Formula & System & Theory & Remark & a_iso(¹¹B) [MHz] & A_dip(¹¹B) (A∥ = A_iso + 2A_dip) [MHz] \\
\hline
hexagonal BN & H-O pair (H_i–O_N), at the measured lattice, charge +1, spin 1/2, about Cs symmetry, nucleus: B with 1 H at 1.35 Å, 2 N at 1.45 Å and 1 O at 1.55 Å, 1.35 Å from the atom with the most spin & HSE06 & in a test radical the isotropic part was over 25% off the all-electron value & 1.19 & 12.7 \\